At the rev-vdW-DF2 level, Ta3P (space group P42/nbc) shows a highest phonon frequency, without LO-TO splitting of 386 cm-1, a zero-point energy of 0.034 eV/atom and a vibrational entropy at 298 K per mole of formula units of 130.3 J/(mol K). At the rev-vdW-DF2 level, AlB2-type NbB2 (space group No. 191) shows a highest phonon frequency, without LO-TO splitting of 791 cm-1, a zero-point energy of 0.087 eV/atom and a vibrational entropy at 298 K per mole of formula units of 40.2 J/(mol K).